Computed values

| Compound | Symmetry | System | Method | Remark | Result | experimental value |
|---|---|---|---|---|---|---|
| Cu | Fm-3m | +2% uniaxial strain along [110], other dimensions held | r2SCAN meta-GGA | - | electron-phonon coupling strength λ 0.133; electron MFP at room temperature 38.47 nm | unstrained Cu (Fm-3m): electron–phonon coupling constant = 0.08 (femtosecond pump-probe reflectivity) |
| trigonal SrCa₂Sb₂ | No. 164 | - | r2SCAN meta-GGA | - | heat of formation -1.26 eV per atom | - |
| BaAg2MoS4 | I222 | - | BLYP | not the ground state | heat of formation -0.86 eV per atom | - |
| hexagonal titanium arsenide (TiAs) | No. 187 | biaxial ε_∥ = -3%, (0001) plane | DFT (PBEsol) | - | minimum optical phonon frequency ω_min at the Γ point (imaginary modes negative) 252.6 1/cm | - |
| orthorhombic YRuCu | No. 74 | biaxial ε_∥ = -1%, (001) plane | PET-OMat-S (machine-learned potential) | - | E(ε) − E(0) 1.773 meV atom⁻¹; average of the two in-plane principal stresses (tension taken as positive) -1.675 GPa | - |
| tetragonal InB₄PSb₄ | No. 82 | - | DFT (PBEsol) | - | hole effective mass (harmonic mean over directions) 0.236 m_e; Hill shear modulus 68.51 GPa; Young's modulus (Voigt–Reuss–Hill average) 165.5 GPa; elastic stiffness constant C11 171.8 GPa; elastic stiffness constant C12 51.70 GPa | - |
| tetragonal SbNO | No. 81 | - | DFT (PBEsol) | - | minimum optical phonon frequency ω_min at the Γ point (imaginary modes negative) -25.70 1/cm | - |
| orthorhombic Ta₃Nb₂Mo | No. 65 | - | MACE-MPA-0 (machine-learned potential) | - | Hill shear modulus 36.38 GPa; Young's modulus (Voigt–Reuss–Hill average) 102.9 GPa; maximum phonon frequency at Γ (simulation cell) 207.7 1/cm; ΔH_mix relative to Nb₅Mo (Cmmm) and Ta₅Mo (Cmmm) -15.76 meV atom⁻¹; Hill-averaged Poisson ratio 0.414; longitudinal sound speed in the polycrystalline material 4.389 km/s | - |
| monoclinic AsTe₂ | No. 12 | - | HSE06+D3(BJ) | - | V/N 27.0 Å³/atom | - |
| hexagonal Pt₃Zn | No. 187 | - | r2SCAN+rVV10 | - | mean density of states in a window of roughly ±0.2 eV centred on E_F 0.795 states/eV per atom; ⟨v_F⟩ 4.981 10⁵ m/s | - |
| orthorhombic ordered Cd₀.₂₅Zn₀.₇₅S | No. 25 | - | r2SCAN+D3(BJ) | doubtful: it includes the strain energy of another functional's geometry | heat of formation -0.95 eV per atom | - |
| triclinic Ga₂Al₂S₂Te₃Se | No. 1 | - | DD-RSH-CAM | - | calculated band gap 3.12 eV | - |
| monoclinic ordered Sn₀.₂₅Si₀.₇₅ | No. 10 | - | PET-OMAD-S (machine-learned potential) | - | elastic Debye temperature θ_D 362.7 K | - |
| orthorhombic barium orthogermanate (Ba₂GeO₄) | No. 70 | - | r2SCANh | - | calculated direct band gap 5.196 eV | - |
| monoclinic Ba₄Sr₂Te₅S | No. 8 | - | HSE06 hybrid DFT | - | average nearest-neighbor distance around S (CN = 6) 3.256 Å; average nearest-neighbor distance around Te (CN = 6) 3.445 Å | - |
| orthorhombic GaAl₂BSb₄ | No. 38 | - | DFT-LDA | - | heat of formation 0.08 eV per atom | - |